Computed values

With RPBE//rev-vdW-DF2, we obtain for *Ir(CH$_{2}$CHCH$_{2}$)$_{2}$ + *H → *Ir(CH$_{2}$CHCH$_{2}$) + *CH$_{3}$CHCH$_{2}$ on Ir(111) (remark: the barrier may be far too high, as the path may not begin at the reactant's lowest pose) an activation energy relative to the separately adsorbed reactants of 1.06 eV. Calculations on *CH$_{2}$CO + *O → *CHCO + *OH on Rh(111) with rev-vdW-DF2 (remark: this method missed its lab check; a lower path, on which other bonds change too, may exist) yield an activation energy relative to the separately adsorbed reactants of 1.38 eV. Calculations on the reaction Ru(EtCp)(dmpd)* + H* → Ru(dmpd)* + EtCpH* on Ru(0001) precovered with 10.1 H per nm² (1.59 nm² cell, EtCpH: 1-ethylcyclopentadiene, dmpd: 2,4-dimethylpentadienyl) with RPBE//rev-vdW-DF2 (remark: the search may have missed a lower arrangement of the layer; only an estimate, as no saddle converged) yield an activation energy relative to the separately adsorbed reactants of 2.05 eV. With rev-vdW-DF2, we obtain for *MoO$_{2}$Br$_{2}$ + *B → *MoO$_{2}$Br + *BBr on Mo(111) (remark: this method missed its lab check; only an estimate, as no saddle converged; a reactant or product has no intact minimum) an activation energy relative to the separately adsorbed reactants of 0.90 eV. With optB88-vdW//rev-vdW-DF2, we obtain for the reaction SiF* + H* → HF* + Si* on Mo/Si-terminated tetragonal MoSi2(110) (remark: the same calculation in rev-vdW-DF2 missed its lab check; a lower path, on which other bonds change too, may exist) an activation energy relative to the separately adsorbed reactants of 2.07 eV. Calculations on the reaction MoO(OH)Cl2* + H* → MoOCl2* + H2O* on Si-terminated Mo3Si(110) with optB88-vdW//rev-vdW-DF2 (remark: the same calculation in rev-vdW-DF2 missed its lab check; a lower path, on which other bonds change too, may exist; only an estimate, as no saddle converged) yield an activation energy relative to the separately adsorbed reactants of 1.66 eV.